When a film with its surfaces parallel to the (110) planes of TaNbSi (~9 Å thick ({112} of the parent tetragonal lattice), outermost Ta replaced by Zr) is calculated with HSE, the computed energy gap is 0.00 eV.
We ran optB86b-vdW on SrAu2Zn2 (I4/mmm, tetragonal) and found that its N(E) within ~0.2 eV of EF is 0.415 states/eV per atom.
We ran optB88-vdW on a carbon atom occupying an oxygen lattice site in RuO2 (P4_2/mnm, tetragonal) (1 out of 16) (remark: doubtful: it includes the strain energy of another functional's geometry) and found that its ΔE_sub is 4.17 eV.
We ran WC on LiOsF6 (R-3, rhombohedral) and found that its maximum local spin moment is 2.072 Bohr magnetons.
When BaZn2AlGe (I4mm, tetragonal) is calculated with GGA-PBEsol (remark: without LO-TO splitting), the highest-frequency Γ mode without LO–TO splitting is 277 cm^-1.
When half-Heusler NaCdAs is calculated with GGA-PBEsol, the formation energy per atom is -0.32 eV atom⁻¹.
We ran PET-MAD-S 1.6 (machine-learned potential) on Fr2AsOF5 (I4mm) (remark: without LO-TO splitting) and found that its highest-frequency Γ mode without LO–TO splitting is 862 cm^-1.
We ran GGA-PBEsol on a calcium atom occupying a copper lattice site in L12 AuCu3 (Pm-3m, cubic) (1 out of 24) and found that its ΔE_sub is 0.11 eV.